{"compound": "delafossite copper aluminum oxide", "space_group": "R-3m", "system": "+3% axial strain in the [1-100] direction", "method": "DD-PBE0", "remark": "doubtful: the result may owe much to the strain of another method's geometry", "theoretical lowest direct bandgap [eV]": 4.079}
{"compound": "titanium tantalum indium carbide (Ti3TaIn2C2)", "space_group": "P3m1", "method": "HSE", "softest optical mode frequency at q = 0 (negative if unstable) [cm-1]": 67.54}
{"compound": "intermetallic Mn2FePd6", "space_group": "Fmmm", "system": "shear strain of +3% between the [100] and [010] directions", "method": "GGA-PBEsol", "remark": "not the ground state", "magnetization M [μB per atom]": 1.39}
{"compound": "zirconium vanadium cobalt germanide (ZrV3Co4Ge4)", "space_group": "Pm", "method": "MACE-MPA-0 (machine-learned potential)", "heat of formation [eV atom⁻¹]": -0.40}
{"compound": "La2CI2", "space_group": "P-3m1", "system": "at the lattice parameters of Y2CI2", "method": "r²SCAN+D3(BJ)", "single-crystal elastic constant C33 [GPa]": 132.1, "single-crystal elastic constant C44 [GPa]": 27.87, "νH": 0.319}
{"compound": "intermetallic Ta3Ti2W3", "space_group": "Immm", "system": "+1.6% axial strain in the [001] direction", "method": "HSE", "near-Fermi-level density of states (DOS, window half-width ≈ 0.2 eV) [states/eV per atom]": 0.657, "strain energy [meV per atom]": 2.932, "uniaxial tensile stress (negative in compression) [GPa]": 3.480}
{"compound": "CuGa2PSe2", "space_group": "I-4m2", "method": "r²SCAN", "strong optical absorption onset E_onset at 10 μm⁻¹ [eV]": 1.929, "spectral reflectance at 589 nm [%]": 30.00, "589 nm refractive index": 3.306, "absorption index k at 589 nm": 0.591, "193 nm refractive index": 2.135, "absorption index k at 193 nm": 2.345}
{"compound": "In2PAs", "space_group": "P-3m1", "method": "HSE", "remark": "doubtful: it includes the strain energy of another functional's geometry", "heat of formation [eV atom⁻¹]": 0.00}